Computed values

## beta-HBO2
r2SCAN+rVV10 results
computed band-gap energy: 7.2 eV

## Ir2NbTi (I4/mmm)
DFT (r2SCAN) results
remark: the magnetic order is undecided
max. atomic moment: 0.32 Bohr magnetons
net magnetization: 0.00 T
spin polarization ratio at the Fermi energy (absolute value): 0.00 %
min(E_non-FM) − EFM: -2 meV per magnetic atom

## Ga2TaHf3 (1 0 0) surface (Fmm2)
DFT (r2SCAN) results
γ_surf: 2.2 J/m²

## MnCuAl2 (P4/mmm), no spin
DFT (r2SCAN) results
mean atomic volume: 12 A^3/atom